Simulation summary

compound; system; method; remark; result
dissociative attachment of a free electron to an isolated AlI molecule to form Al⁻ and I; -; B2GP-PLYP-D3(BJ)//ωB97X-D3(BJ); not checked against measurements; thermochemical reaction threshold ΔE(0 K) 3.40 eV
an adlayer of CO on Si-terminated CoSi2(111); 1.12 nm² cell; rev-vdW-DF2; "at best metastable in rev-vdW-DF2; a forced packing, past saturation"; "work function of the adsorbate-covered surface at 13.5 per nm² 5.37 eV; mean Bader charge per adsorbate at 13.5 per nm² -0.47 e"